First-principles data

DFT (PBEsol) gives Pt8Ag3PdGe4 (space group Cm) a volume per atom of 15 Å3/atom.